Calculated properties

Formula & Space group & Theory & Result \\
\hline
rhombohedral nitrogen oxide trifluoride (NOF3) & R3m, no. 160 & BSE on r²SCAN & linear dichroism of the F K edge 3.232 Mb; depth of the F K edge's first peak under the conduction band by the Bethe-Salpeter equation 7.6 eV \\
cubic PrNiBi & F-43m, no. 216 & r²SCAN+rVV10 & volume 24.0 Å³/atom \\
tetragonal KLi2PS4 & I-42m, no. 121 & r²SCAN & volume 21.4 Å³/atom \\
tetragonal Mg4ScPS4 & P4/nmm, no. 129 & HSE & net magnetic moment 0.00 μB/atom \\